When tricarbonyl(trimethylenemethane)ruthenium adsorbed on a full inhibitor layer of 1,2-ethanedithiol (bound by ethanedithiol + NH2* → C2H5S2* + NH3; 3.4 per nm²), less one molecule per cell, on amorphous Si3N4 with 4.3 NH2 and 4.3 NH per nm² (1.16 nm² cell, gas at 10 Pa) is calculated with transition-state theory on r2SCAN+rVV10 (remark: not checked against measurements; one patch of a glass that a learned potential made; the reference layer relaxed to a lower form; the slab has a lower form; with estimated vibrations), the log10(θ) at adsorption-desorption equilibrium for the intact molecule, 250 °C, reactions ignored is -7.1.

When the reaction Ru(tmm)(CO)3 → C7H5O3Ru* + H* (by C-H scission, on the surface's metal atoms; Ru(tmm)(CO)3 = tricarbonyl(trimethylenemethane)ruthenium) on clean tetragonal W2N(001) with a β-Mo2N-type structure (cell footprint 1.46 nm², gas pressure set to 10 Pa) is calculated with transition-state theory on optB88-vdW//r2SCAN+rVV10 (remark: r2SCAN+rVV10 missed its lab check on sticking probabilities; assumes that the H is carried off; its electronic state is in doubt; the adsorbed molecule has a nearly broken bond; the slab has a lower form), the common logarithm of the net per-site reaction rate in s⁻¹ at 150 °C, competition from other reactions ignored is 4.2, the common logarithm of the net per-site reaction rate in s⁻¹ at 250 °C, competition from other reactions ignored is 4.2, the common logarithm of the net per-site reaction rate in s⁻¹ at 350 °C, competition from other reactions ignored is 4.1 and the common logarithm of the net per-site reaction rate in s⁻¹ at 450 °C, competition from other reactions ignored is 4.1.

When the reaction Hf(MeCp)2Me2 → C14H19Hf* + H* (by C-H scission; Hf(MeCp)2Me2 = dimethylbis(methylcyclopentadienyl)hafnium) at a full inhibitor layer of butanethiol (bound by BuSH → C4H9S* + ½ H2; 6.1 per nm²), less one molecule per cell, on bare Cu(111) (1.48 nm² cell, gas at 10 Pa) is calculated with transition-state theory on rev-vdW-DF2//r2SCAN+rVV10 (remark: not checked against measurements; an unconfirmed saddle; with estimated vibrations), the Arrhenius activation energy for reaction from the adsorbed state (250 °C) is 3.00 eV, the log10 of the surface reaction rate constant relative to the adsorbed state, k in s⁻¹, T = 250 °C is -14.8 and the log10 γ (γ = reaction probability per collision) at 250 °C is -29.0.

We ran transition-state theory on rev-vdW-DF2//r2SCAN+rVV10 on the reaction MoF6 → MoF5* + F* on Mo(110)-(2×1)-O (0.5 ML, threefold hollow sites) (cell footprint 1.12 nm², gas pressure set to 10 Pa) (remark: this method missed its lab check on sticking probabilities; from a constrained structure, not a true saddle; includes a rearrangement of the surface; its electronic state is in doubt; with estimated vibrations) and found that its Arrhenius activation energy for reaction from the adsorbed state (250 °C) is 0.55 eV, its log10 of the surface reaction rate constant relative to the adsorbed state, k in s⁻¹, T = 250 °C is 8.1 and its log10 of the forward rate per site in s⁻¹ at 250 °C, ignoring the reverse reaction is 4.2.

When the reaction C7H5O2* + H* → PhCOOH at a full inhibitor layer of benzoic acid (bound by PhCOOH + OH* → C7H5O2* + H2O; 3.4 per nm²) on a-SiO2 (4.1 OH/nm²) (1.45 nm² supercell) is calculated with ωB97M-V//r2SCAN+rVV10 (remark: r2SCAN+rVV10 missed its lab check on layers' densities and losses; an unconfirmed saddle; one patch of a glass that a learned potential made; the slab has a lower form), the reaction barrier is 0.82 eV and the maximum barrier from a local minimum on the reaction path is 0.91 eV.

When Mo(CO)6 adsorbed on rutile SnO2(110) with 4.7 nm⁻² terminal OH and 4.7 nm⁻² bridging OH (1.29 nm² supercell) is calculated with rev-vdW-DF2//r2SCAN+rVV10 (remark: not checked against measurements; sensitive to the slab's thickness), the E_ads of the molecule (negative = bound) is -0.32 eV.

We ran transition-state theory on rev-vdW-DF2//r2SCAN+rVV10 on H2 adsorbed on TiN(111), with a full layer of O in the places of the next N, and H on one O in three, carrying the product of O-H* + RuCpEt(CO)2 → O-RuEt(CO)2* + CpH (0.93 nm² supercell) (remark: not checked against measurements; the precursor's own reaction is doubtful) and found that its Arrhenius E_a for molecular desorption at 250 °C is 0.01 eV, its log10 of the molecular desorption rate constant in s⁻¹ at 150 °C is 12.9, its log10 of the molecular desorption rate constant in s⁻¹ at 250 °C is 12.9, its log10 of the molecular desorption rate constant in s⁻¹ at 350 °C is 12.9 and its log10 of the molecular desorption rate constant in s⁻¹ at 450 °C is 12.9.

We ran rev-vdW-DF2//r2SCAN+rVV10 on the reaction O-[C4H12NSi]* + Hf(NEtMe)4 → O-Hf(NEtMe)3* + [C4H12NSi]NEtMe (Hf(NEtMe)4 = tetrakis(ethylmethylamido)hafnium) at a full inhibitor layer of bis(dimethylamino)dimethylsilane (bound by SiMe2(NMe2)2 + H* → SiC4H12N* + C2H7N; 1.7 per nm²) on a-HfO2 (6.7 OH/nm²) (1.19 nm² supercell) (remark: not checked against measurements; a higher saddle may lie on the way; from a constrained structure, not a true saddle; one patch of a glass that a learned potential made; other bonds change too; the true top may be higher) and found that its ΔE‡ relative to the separated reactants is 1.08 eV.

We ran transition-state theory on r2SCAN+rVV10 on the reaction Ru(tmm)(CO)3 → Ru(tmm)(CO)2* + CO (Ru(tmm)(CO)3 = tricarbonyl(trimethylenemethane)ruthenium) at a full inhibitor layer of bis(dimethylamino)dimethylsilane (bound by SiMe2(NMe2)2 + H* → SiC4H12N* + C2H7N; 2.0 per nm²) on amorphous MoO3 with 4.1 OH/nm² (model of the native oxide on Mo) (cell footprint 1.46 nm², gas pressure set to 10 Pa) (remark: not checked against measurements; a structure isn't fully relaxed; from a constrained structure, not a true saddle; one patch of a glass that a learned potential made; with estimated vibrations) and found that its common logarithm of the net per-site reaction rate in s⁻¹ at 150 °C, competition from other reactions ignored is -16.7, its common logarithm of the net per-site reaction rate in s⁻¹ at 250 °C, competition from other reactions ignored is -13.4 and its common logarithm of the net per-site reaction rate in s⁻¹ at 350 °C, competition from other reactions ignored is -11.2.

When the reaction Hf(NMe2)4 → C8H23HfN4* + H* (by C-H scission; Hf(NMe2)4 = tetrakis(dimethylamido)hafnium) at a full inhibitor layer of butanal (bound by butanal → C4H7O* + ½ H2; 5.4 per nm²) on bare Pt(111) surface (cell footprint 1.67 nm², gas pressure set to 10 Pa) is calculated with transition-state theory on r2SCAN+rVV10 (remark: not checked against measurements; an unconfirmed saddle; the inhibitors move aside, over an unknown barrier; the reference layer relaxed to a lower form; with estimated vibrations), the Arrhenius activation energy for reaction from the adsorbed state (250 °C) is 1.41 eV, the log10 of the pre-exponential factor for the reaction from the adsorbed state in s⁻¹ at 250 °C is 9.2, the log10 of the surface reaction rate constant relative to the adsorbed state, k in s⁻¹, T = 250 °C is -4.4 and the log10 γ (γ = reaction probability per collision) at 250 °C is -18.5.

When the reaction HfCl4 → HfCl3* + Cl* at a full inhibitor layer of (3-aminopropyl)triethoxysilane (bound by APTES → SiC7H18NO2* + C2H5O*; 1.3 per nm²), less one molecule per cell, on bare W(110) (1.48 nm² cell) is calculated with r2SCAN+rVV10, the Bader charge on the reacting W atom in the transition state is 0.09 e, the Bader charge on the reacting Hf atom in the transition state is 1.86 e and the Bader charge on the reacting Cl atom in the transition state is -0.67 e.

We ran transition-state theory on optB88-vdW//r2SCAN+rVV10 on the reaction O-H* + Hf(NMe2)4 → O-Hf(NMe2)3* + HNMe2 (Hf(NMe2)4 = tetrakis(dimethylamido)hafnium) at a full inhibitor layer of (dimethylamino)trimethylsilane (bound by SiMe3(NMe2) + H* → SiC3H9* + C2H7N; 2.8 per nm²) on hydroxylated wz-ZnO(0001) slab with a bridging OH surface density of 5.6 nm⁻² (cell footprint 1.44 nm², gas pressure set to 10 Pa) (remark: not checked against measurements; the polar slab has an unscreened field; with estimated vibrations) and found that its common logarithm of the net per-site reaction rate in s⁻¹ at 150 °C, competition from other reactions ignored is -37.3, its common logarithm of the net per-site reaction rate in s⁻¹ at 250 °C, competition from other reactions ignored is -31.6 and its common logarithm of the net per-site reaction rate in s⁻¹ at 350 °C, competition from other reactions ignored is -27.7.

We ran transition-state theory on rev-vdW-DF2//r2SCAN+rVV10 on the reaction CoCp(CO)2 → C7H4CoO2* + H* (by C-H scission; CoCp(CO)2 = dicarbonyl(cyclopentadienyl)cobalt) on bare Co(0001) surface (cell footprint 0.84 nm², gas pressure set to 10 Pa) (remark: this method missed its lab check on sticking probabilities; assumes that the H is carried off; other bonds change too; with estimated vibrations) and found that its common logarithm of the net per-site reaction rate in s⁻¹ at 150 °C, competition from other reactions ignored is 4.0, its common logarithm of the net per-site reaction rate in s⁻¹ at 250 °C, competition from other reactions ignored is 4.2, its common logarithm of the net per-site reaction rate in s⁻¹ at 350 °C, competition from other reactions ignored is 4.2 and its common logarithm of the net per-site reaction rate in s⁻¹ at 450 °C, competition from other reactions ignored is 4.2.

We ran rev-vdW-DF2//r2SCAN+rVV10 on the reaction MoCl5 → MoCl4* + Cl* at a full inhibitor layer of pyridine (bound by pyridine → C5H4N* + ½ H2; 5.2 per nm²), less one molecule per cell, on bare cubic-phase TaN(100) with a distortion (1.54 nm² supercell) (remark: not checked against measurements; its electronic state is in doubt; the ideal slab's distortion is peculiar to this cell) and found that its reaction energy before product desorption, relative to the separated reactants is -2.24 eV.

When the reaction C5H14NSi* → CH2* + C4H12NSi* at a full inhibitor layer of (dimethylamino)trimethylsilane (bound by SiMe3(NMe2) → SiC5H14N* + ½ H2; 1.9 per nm²) on bare Ru(0001) surface (1.57 nm² supercell) is calculated with r2SCAN+rVV10 (remark: this method missed its lab check on layers' densities and losses; the products may lie far above their lowest places), the ΔE_rxn to the adsorbed products is -0.25 eV.

We ran transition-state theory on r2SCAN+rVV10 on the reaction O-H* + Ru(EtCp)2 → O-Ru(EtCp)* + EtCpH (Ru(EtCp)2 = bis(ethylcyclopentadienyl)ruthenium) at a full inhibitor layer of bis(dimethylamino)dimethylsilane (bound by SiMe2(NMe2)2 + H* → SiC4H12N* + C2H7N; 1.9 per nm²) on disordered RuO2 layer on Ru(0001), with 3.8 OH per nm² (a model of ruthenium's native oxide) (1.57 nm² cell, gas at 10 Pa) (remark: not checked against measurements; a spectator ligand has slipped on or left its metal; one patch of a glass that a learned potential made; with estimated vibrations) and found that its Arrhenius activation energy for reaction from the adsorbed state (250 °C) is 2.57 eV, its log10 of the pre-exponential factor for the reaction from the adsorbed state in s⁻¹ at 250 °C is 12.6, its log10 of the surface reaction rate constant relative to the adsorbed state, k in s⁻¹, T = 250 °C is -12.1, its log10 k_r (reverse reaction, k_r in s⁻¹) at 250 °C is 12.5 and its log10 γ (γ = reaction probability per collision) at 250 °C is -23.5.

We ran rev-vdW-DF2//r2SCAN+rVV10 on the reaction Ru(tmm)(CO)3 → C7H5O3Ru* + H* (by C-H scission; Ru(tmm)(CO)3 = tricarbonyl(trimethylenemethane)ruthenium) at a full inhibitor layer of aniline (bound by aniline → C6H6N* + ½ H2; 3.0 per nm²), less one molecule per cell, on bare Rh(111) surface (0.99 nm² supercell) (remark: not checked against measurements; its electronic state is in doubt; r2SCAN+rVV10's magnetism here may be an artefact) and found that its ΔE‡ relative to the separated reactants is 0.12 eV, its E_a from the adsorbed state is 0.76 eV, its change in transition-state energy due to the inhibitor (inhibited − uninhibited, most favorable site on each) is 2.99 eV and its reaction energy before product desorption, relative to the separated reactants is -0.52 eV.

When the reaction Si-H* + HfCp(NMe2)3 → Si-NMe2* + HfH(C5H5)(NMe2)2 (HfCp(NMe2)3 = (cyclopentadienyl)tris(dimethylamido)hafnium) on 4H-SiC(0001) with 1 ML of H (one atop each surface Si) (cell footprint 0.98 nm², gas pressure set to 10 Pa) is calculated with transition-state theory on rev-vdW-DF2//r2SCAN+rVV10 (remark: this method missed its lab check on sticking probabilities; on the hexagonally stacked one of this polytype's two terraces; with estimated vibrations), the log10 of the surface reaction rate constant relative to the adsorbed state, k in s⁻¹, T = 250 °C is -17.1.

When MoCl5 adsorbed on a full inhibitor layer of butanethiol (bound by BuSH → C4H9S* + H*; 4.4 per nm²), less one molecule per cell, on bare Pnma-NiSi(010) (b < a, c) (1.13 nm² supercell) is calculated with transition-state theory on optB88-vdW//r2SCAN+rVV10 (remark: not checked against measurements; the reference layer relaxed to a lower form; the slab has a lower form; with estimated vibrations), the Arrhenius E_a for molecular desorption at 400 °C is 1.59 eV, the log10 of the molecular desorption rate constant in s⁻¹ at 250 °C is 2.2, the log10 of the molecular desorption rate constant in s⁻¹ at 400 °C is 5.6 and the log10 of the molecular desorption rate constant in s⁻¹ at 550 °C is 7.8.

When H2 adsorbed on AlN(0001), with NH2 on three in four of the top Al atoms and NH3 on the rest, carrying the product of Mo(MeCp)(CO)2(NO) → Mo(MeCp)(CO)(NO)* + CO (1.00 nm² supercell) is calculated with transition-state theory on rev-vdW-DF2//r2SCAN+rVV10 (remark: not checked against measurements; the polar slab has an unscreened field), the Arrhenius E_a for molecular desorption at 250 °C is 0.01 eV, the log10 of the molecular desorption rate constant in s⁻¹ at 150 °C is 12.3, the log10 of the molecular desorption rate constant in s⁻¹ at 250 °C is 12.4, the log10 of the molecular desorption rate constant in s⁻¹ at 350 °C is 12.4 and the log10 of the molecular desorption rate constant in s⁻¹ at 450 °C is 12.3.

When the reaction O-[C3H9Si]* + InCp → O-In* + [C3H9Si]C5H5 (InCp = (cyclopentadienyl)indium) at a full inhibitor layer of (dimethylamino)trimethylsilane (bound by SiMe3(NMe2) + H* → SiC3H9* + C2H7N; 2.7 per nm²), less one molecule per cell, on a-Al2O3 (7.2 OH/nm²) (1.11 nm² supercell) is calculated with optB88-vdW//r2SCAN+rVV10 (remark: not checked against measurements; one patch of a glass that a learned potential made; the slab has a lower form), the ΔE‡ relative to the separated reactants is 1.39 eV, the E_a from the adsorbed state is 2.43 eV, the reaction energy before product desorption, relative to the separated reactants is 0.79 eV and the reaction energy between isolated reactants and isolated products is 1.75 eV.

When the reaction O-H* + Mo(MeCp)(CO)2(NO) → O-Mo(CO)2(NO)* + MeCpH (Mo(MeCp)(CO)2(NO) = dicarbonyl(methylcyclopentadienyl)(nitrosyl)molybdenum) on amorphous WO3 surface bearing 4.1 OH groups per square nanometer, a model of the native oxide on W metal (1.46 nm² supercell) is calculated with HSE06-D3(BJ)//r2SCAN+rVV10 (remark: r2SCAN+rVV10 missed its lab check on barriers; a lower path may exist; one patch of a glass that a learned potential made), the E_a from the adsorbed state is 0.69 eV and the ΔE‡ relative to the separated reactants is -0.06 eV.

When the reaction Mo(PhEt)2 → Mo(PhEt)* + PhEt (Mo(PhEt)2 = bis(ethylbenzene)molybdenum) on wurtzite-type CoO(0001) surface with a bridging OH coverage of 5.7 nm⁻² (model of the native oxide of Co) (1.40 nm² supercell) is calculated with rev-vdW-DF2//r2SCAN+rVV10 (remark: r2SCAN+rVV10 missed its lab check on barriers; a lower path may exist; this method nearly closes the oxide's gap), the E_a from the adsorbed state is 0.82 eV and the ΔE‡ relative to the separated reactants is -0.08 eV.

We ran HSE06-D3(BJ)//r2SCAN+rVV10 on the reaction Hf(NEtMe)4 → Hf(NEtMe)3* + NEtMe* (Hf(NEtMe)4 = tetrakis(ethylmethylamido)hafnium) on amorphous InGaZnO4 with 6.9 OH per nm² (2.33 nm² cell) (remark: not checked against measurements; one patch of a glass that a learned potential made; the slab has a lower form) and found that its reaction energy before product desorption, relative to the separated reactants is -1.76 eV.

We ran transition-state theory on HSE06-D3(BJ)//r2SCAN+rVV10 on the reaction O-H* + Ru(EtCp)2 → O-Ru(EtCp)* + EtCpH (Ru(EtCp)2 = bis(ethylcyclopentadienyl)ruthenium) on OH-terminated hexagonal La2O3(0001) at a coverage of 10.0 OH nm⁻² (cell footprint 1.20 nm², gas pressure set to 10 Pa) (remark: r2SCAN+rVV10 missed its lab check on sticking probabilities; the slab has a lower form; the surface has many forms, and lower ones may exist) and found that its Arrhenius activation energy for reaction from the adsorbed state (250 °C) is 2.44 eV, its log10 of the surface reaction rate constant relative to the adsorbed state, k in s⁻¹, T = 250 °C is -11.2, its log10 k_r (reverse reaction, k_r in s⁻¹) at 250 °C is 10.4 and its log10 γ (γ = reaction probability per collision) at 250 °C is -18.0.

When (cyclopentadienyl)tris(dimethylamido)hafnium adsorbed on H-terminated Si(110) (one H per top-layer Si atom) (cell footprint 1.25 nm², gas pressure set to 10 Pa) is calculated with transition-state theory on r2SCAN+rVV10 (remark: not checked against measurements), the log10(θ) at adsorption-desorption equilibrium for the intact molecule, 250 °C, reactions ignored is -10.2.

We ran rev-vdW-DF2//r2SCAN+rVV10 on the reaction Cl* + PH2(tBu) → PH(tBu)* + HCl (PH2(tBu) = (tert-butyl)phosphine) on Si0.5Ge0.5(100)-(2×1), with one Cl on each dimer atom (1.22 nm² cell) (remark: not checked against measurements; one random arrangement of the alloy; the gaseous product is hardly bound there) and found that its reaction energy before product desorption, relative to the separated reactants is 0.39 eV.

We ran transition-state theory on HSE06-D3(BJ)//r2SCAN+rVV10 on the reaction Ru(PhEt)(Et-chd·H)* + H2 → Ru(Et-chd·H)(H2)* + PhEt (with the co-reactant's H-H bond parted) on O-Ru(PhEt)(Et-chd·H)* on a-TiO2 (4.1 OH per nm²), formed by reaction of Ru(PhEt)(Et-chd) with O-H* (cell footprint 1.46 nm², gas pressure set to 10 Pa) (remark: not checked against measurements; a lower path may exist; an approximate top, which may be no true saddle; one patch of a glass that a learned potential made; the precursor's own reaction is doubtful) and found that its common logarithm of the net per-site reaction rate in s⁻¹ at 150 °C, competition from other reactions ignored is -9.8, its common logarithm of the net per-site reaction rate in s⁻¹ at 250 °C, competition from other reactions ignored is -7.2, its common logarithm of the net per-site reaction rate in s⁻¹ at 350 °C, competition from other reactions ignored is -5.3 and its common logarithm of the net per-site reaction rate in s⁻¹ at 450 °C, competition from other reactions ignored is -4.0.

When H2 adsorbed on a full inhibitor layer of bis(dimethylamino)dimethylsilane (bound by SiMe2(NMe2)2 → SiC4H12N* + C2H6N*; 1.3 per nm²) on bare (001) face of TiSi2 in the C54 structure (Strukturbericht notation) (1.57 nm² supercell) is calculated with RPBE//r2SCAN+rVV10 (remark: r2SCAN+rVV10 missed its lab check on layers' densities and losses; the slab has a lower form), the E_ads of the molecule (negative = bound) is 0.06 eV.